DFT results

When Rb2BeZnAs2 (Pccm) is calculated with HSE06+D3, the enthalpy of formation is -0.5 eV per atom. We ran r2SCANh on PaCoSn (F-43m) and found that its crystal density is 10.51 g/cm³ and its E_hull (compound itself excluded from the hull) is -72 meV per atom. When K2Ti5N7 (R-3m) is calculated with DFT (r2SCAN), the shear modulus is 109 GPa and the elastic modulus (E) is 271 GPa. We ran DFT (r2SCAN) on Rb3Y18Sn4Se17 (P1) and found that its calculated band gap is 0.0 eV. We ran DFT (PBEsol) on Hf6OsSb2 (P-62m) and found that its K0 is 136 GPa. We ran DFT (r2SCAN) on Lu2Ru2Sn (C2/c) and found that its atomic volume is 21 Å^3/atom. When LiSmS2 (C2/m) is calculated with r2SCAN+rVV10, the atomic volume is 21 Å^3/atom. We ran the study of adsorption in HSE06 (starting from r2SCAN+rVV10's structures) on the (110) surface of Ag2In2HfTiS8 (P2221) (slab: large) and found that its E_ads of CO (HSE06) is -0.48 eV. When K2CeO3 (C2/m) is calculated with hybrid DFT (HSE06), the calculated band gap is 4.2 eV. When Y23Ir20 (R-3m) is calculated with DFT (r2SCAN), the crystal density is 10.75 g/cm³, the E_hull (compound itself excluded from the hull) is 0 meV per atom, the cohesive energy (E_coh) is 6.39 eV per atom and the DOS at EF is 0.26 per eV per atom. We ran r2SCAN with the RPA's correction on a neutral N vacancy in rock-salt MnN (Fm-3m) and found that its RPA-corrected E_f(V_N) is 0.27 eV. We ran DFT (r2SCAN) on a H interstitial defect in Ti2Ga5Ge (P4_2/nnm) and found that its interstitial hydrogen binding energy is -0.94 eV, its relaxation volume of one H interstitial is 3.6 Å³ and its M_tot(host cell + one H atom) − M_tot(host cell) is 0.00 μ_B. When the (331) surface of NiZnAl2 (Fm-3m) (no spin) is calculated with DFT (r2SCAN) (remark: perhaps lowered by a distortion), the specific surface energy is 0.6 J m-2. We ran DFT (r2SCAN) on ZrNb7In20 (Amm2) (remark: −0.98 eV on another face) and found that its adsorption energy E_ads of N at the r2SCAN level is -0.57 eV. We ran r2SCAN, quasi-harmonic to first order on Mg8WO4(SO4)7 (Cmm2) and found that its direction-averaged linear expansion coefficient αL(300 K) computed with the r2SCAN functional is 13.9 ppm/°C, its average linear thermal expansion coefficient from 300 to 1000 K calculated with r2SCAN is 15.7 ppm/°C, its mode-averaged Grüneisen parameter at 300 K calculated with the r²SCAN functional is 1.14 and its (∂P/∂T)_V at 300 K (r2SCAN) is 2.66 MPa/K. We ran DFT (r2SCAN) on the (010) surface of La2AgSbO6 (P2_1/c) and found that its specific surface energy is 1.0 J m-2. We ran DFT (r2SCAN) on Er2OS2 (P2_1/c) and found that its crystal density is 7.40 g/cm³ and its E_hull (compound itself excluded from the hull) is 16 meV per atom. We ran DFT (r2SCAN) on the (100) surface of Hf12Re3Os6Ag5 (Cmmm) (remark: on (100), O next to Ag, H to Ag and Hf) and found that its energy barrier for dissociating gaseous H2O on the surface (r²SCAN) is 0.80 eV, its r²SCAN barrier height ΔE‡ for dissociating adsorbed H2O is 1.08 eV and its DFT-r2SCAN transition-state energy for bond cleavage in H2O is 0.8 eV. When Ca2Ru2O7 (Fd-3m) (ion: Cu, by: interstitial, directions: 1) is calculated with a search for hops corrected in HSE06 (with a learned potential, which alone relaxed some or all structures), the copper interstitial migration energy along the most favorable pathway (HSE06) is 1.79 eV. We ran r2SCAN+rVV10 on MgBeSn2As4 (I-4) and found that its shear modulus is 33 GPa and its elastic modulus (E) is 84 GPa. When Be3SiPS2Cl3 (Fmm2) is calculated with r2SCAN+rVV10, the enthalpy of formation is -1.2 eV per atom. We ran an optimally tuned hybrid (PBE-based, with a spin-orbit correction) on TlAsS3 (Immm) and found that its calculated direct–fundamental bandgap difference (optimally tuned hybrid functional) is 0.05 eV. When the (131) surface of Ir3Si (Cmcm) is calculated with DFT (r2SCAN), the Ead (intact H2O, r2SCAN) is -0.63 eV. We ran DFT (r2SCAN) on MgNiGa (P4/nmm) (remark: the magnetic order is undecided) and found that its site magnetic moment (max.) is 0.27 μ_B, its magnetization is 0.00 T, its modulus of the electron spin polarization P(EF) is 0.00 % and its energetic preference for ferromagnetism over the lowest-lying alternative ordering is -1 meV per magnetic atom.